Calculations on Ag₂Sr₂AsPO₈ (space group Amm2) (under uniaxial strain of +2% in the [010] direction) with r2SCAN (remark: without LO-TO splitting) yield a highest zone-center phonon frequency of 1011 cm⁻¹.
With r2SCAN, we obtain for LaSr₂NaSe₄ (space group P2/m) (biaxial ε∥ = -1.5%, (001) plane) a longest distance from Se to its first shell of neighbours of 3.133 Å and a strain normal to the (001) plane of 1.183 %.
With HSE06, we obtain for IrGeTe4 (space group P-1) a computed band gap of 0.00 eV.
Experimentally, Ta2O5 (phase not stated) at ambient pressure has a band gap of 4.2 eV (300 K). Calculations on Ta₂O₅ (tantalum(V) oxide) (space group C2/m) (P = 12 GPa) with B1WC yield a computed band gap of 3.49 eV.
As measured, In0.5Al0.5P (alloy, F-43m) has a smallest direct gap of 2.61 eV (film, 6e+17 carriers per cm³, p-type cladding layer in laser structure, photoreflectance). Calculations on ordered In₀.₅Al₀.₅P (space group P3m1) (P = 4 GPa) with LDA yield a computed band gap of 1.28 eV.
Calculations on CuRhZrSc (space group F4̄3m) (P = 3 GPa) with LDA yield a density of states within about 0.2 eV of the Fermi level of 0.726 states/eV per atom and a mean Fermi velocity of 4.015 10⁵ m/s.
With HSE06, we obtain for In₂CuPSe₂ (space group I4̄m2) a formation energy of -0.51 eV per atom.
With MS2, we obtain for GaAl2As3 (space group C222) a computed smallest direct gap of 1.759 eV.